r2SCAN+rVV10 run on CoCu2Al4 in C2/m, (110) surface, 7.9 Å film finished: work function = 4.37 eV
DFT (PBEsol) run on Au2TbSi2 in #139, (1 0 0) surface, 6.4 Å thick film finished: work function = 4.43 eV
rVV10 run on ScIBr in #11, 2D sheet, thickness of 3 layers finished: work function = 3.51 eV
DFT-LDA run on CoCl3 (cobaltic chloride), neutral cobalt vacancy in a sheet, periodic cell with 32 atoms (remark: doubtful) finished: work function = 6.91 eV
HSE06 hybrid DFT run on Ca4PdAu2Ag in R-3m, (11-20) surface, 5.0 Å film finished: work function = 2.54 eV
DFT (PBEsol) run on Ta2C (ditantalum carbide) in #162, (10-10) surface, 17.1 Å thick film finished: work function = 3.56 eV
SCAN+rVV10 run on PdSrSi in #198, (0 0 1) surface, 9.7 Å thick film finished: work function = 3.33 eV
OFR2 run on Sn2In3Au3, (110)-oriented film, ~10 Å slab cut parallel to {110} of the tetragonal parent structure, with Sb occupying the outermost In sites finished: work function = 4.40 eV
DFT (PBEsol) run on D022 MoNi3 in I4/mmm, (100) surface, 7.1 Å film finished: work function = 4.91 eV
r2SCAN+SOC run on PtTeSe4, lithium substitutional on platinum in a sheet, dopant: Li, 25% (remark: doubtful) finished: work function = 5.50 eV
vdW-DF2 run on Co5Mo in #189, (10-10) surface, 15.1 Å thick film finished: work function = 4.92 eV
optB88-vdW run on Pd2Te2SeS, boron substitutional on selenium in a sheet, 1 out of 4 (remark: doubtful) finished: work function = 6.18 eV
r2SCAN meta-GGA run on Fe2CoNi4 in R3m, (11-20) surface, 6.2 Å film finished: work function = 4.19 eV
rev-vdW-DF2 run on Se (elemental selenium), (001)-oriented film, ≈11 Å thick, Se → Te substitution at the outermost Se sites (remark: doubtful: the cells may differ in a second way, such as a distortion that only some of them made, so their differences needn't come from the stated change) finished: work function = 5.24 eV
DFT (PBEsol) run on Sc4NiCu3 in P4/mmm, (110) surface, 11.2 Å film finished: work function = 3.54 eV
r2SCAN meta-GGA run on MgYZn in P-62m, (10-10) surface, 12.9 Å film finished: work function = 3.11 eV
TM run on SnHfS2 in #166, (11-20) surface, 13.9 Å thick film finished: work function = 4.22 eV
r2SCAN meta-GGA run on La3Al3Si in Imm2, (010) surface, 11.0 Å film finished: work function = 3.38 eV
r2SCAN meta-GGA run on Ti5Pd in P4/mmm, (110) surface, 4.1 Å film finished: work function = 3.96 eV
DFT (PBEsol) run on Ag2SiTe3 in #44, (0 1 0) surface, 12.9 Å thick film finished: work function = 4.74 eV
HSE06 hybrid DFT run on USi2 (uranium disilicide) in #141, (1 0 0) surface, 7.7 Å thick film finished: work function = 3.79 eV; vs experiment: USi2 (phase not stated): work function = 3 eV (thermionic emission)
r2SCAN+SOC run on BaIrGa2 in R-3m, (10-10) surface, 12.3 Å film finished: work function = 3.19 eV
SOGGA run on Mn6MoTi5, (001)-oriented film, parent-cubic {110} orientation, thickness of about 12 Å, with replacement of the outermost titanium by hafnium finished: work function = 4.29 eV
HSE12s run on Nb2HfGe, (001)-oriented film, roughly 8 angstroms thick, using the ordered phase's crystallographic axes finished: work function = 4.25 eV